DFT results

α-cristobalite SiO₂(101) surface with a single-silanol density of 4.9 nm⁻², reaction O-Hf(C5H5)(NMe2)2* + O3 → O-Hf(C5H5)(NMe2)(NMeCH2-OOOH)* (oxidant's insertion; following O-H* + HfCp(NMe2)3 → O-Hf(C5H5)(NMe2)2* + HNMe2; the grafted Hf is bonded to one O of the surface), 1.63 nm² surface cell / transition-state theory on HSE06-D3(BJ)//r2SCAN+rVV10 (remark: not checked against measurements; a barrierless path may exist; a higher saddle may lie on the way; a lower path may exist; its electronic state is in doubt; one determinant describes ozone poorly) / common logarithm of the barrier-crossing frequency per free site, in s⁻¹, from the gas at 1 Torr and 200 °C: 4.2 / common logarithm of the barrier-crossing frequency per free site, in s⁻¹, from the gas at 1 Torr and 300 °C: 3.7 / common logarithm of the barrier-crossing frequency per free site, in s⁻¹, from the gas at 1 Torr and 400 °C: 3.3
clean Ge(001)-2×1, strained by −3.0% in its plane, reaction SiHCl3(g) → SiHCl2* + Cl* (dissociative adsorption; the two halves go to the two atoms of one dimer) at whichever two nearby dimer atoms give the lowest path (bare Ge and bare Ge), 2.41 nm² cell / transition-state theory on HSE06-D3(BJ)//r2SCAN+rVV10 (remark: r2SCAN+rVV10 missed its lab check on barriers) / common logarithm of the barrier-crossing frequency per free site, in s⁻¹, from the gas at 1 Torr and 300 °C: 1.5 / common logarithm of the barrier-crossing frequency per free site, in s⁻¹, from the gas at 1 Torr and 400 °C: 1.4 / common logarithm of the barrier-crossing frequency per free site, in s⁻¹, from the gas at 1 Torr and 500 °C: 1.4 / log10[k(300 °C)/s⁻¹], starting from the adsorbed state: 8.2 / log10[k(400 °C)/s⁻¹], starting from the adsorbed state: 8.7 / log10[k(500 °C)/s⁻¹], starting from the adsorbed state: 9.1